monoclinic KLiV2O6 in C2/c, #15
functional: r2SCAN meta-GGA
nearest neighbours (V–O): 1.64 Å
nearest neighbours (Li–O): 1.94 Å
nearest neighbours (K–O): 2.66 Å

tetragonal SrAu2F8 in I-4, #82
functional: r2SCAN meta-GGA
volume: 15.2 Å³ per atom

cubic Rb4YNp3O12 in Im-3m, #229
functional: r2SCAN meta-GGA
effective density of valence states at 300 K: 4.6e+20 per cm³
distance to the next valence band of its spin: 0.42 eV
distance to the valence top of the other spin: 1.26 eV

K3CaMg2F9 in P-3m1
functional: r2SCAN meta-GGA
mean Bader basin volume (K): 18.4 Å³
mean Bader basin volume (Ca): 10.9 Å³
mean Bader basin volume (Mg): 4.4 Å³
mean Bader basin volume (F): 14.9 Å³

trigonal TlZnRuCl6 in P312, #149
functional: HSE06 hybrid DFT
calculated band gap: 1.89 eV

orthorhombic Ca6Ag2Al in Immm, #71
functional: r2SCAN meta-GGA
resistivity times mean free path along worst axis: 51.1 ×10⁻¹⁶ Ω m²

orthorhombic FrLi2Cl3 in Pbcn, #60
functional: r²SCAN+rVV10
calculated band gap: 5.89 eV

rhombohedral La6Rh2IrPt in R3, #146
functional: r2SCAN meta-GGA
wavelength (dip in reflectance): 570 nm
reflectance (dip in reflectance): 43 %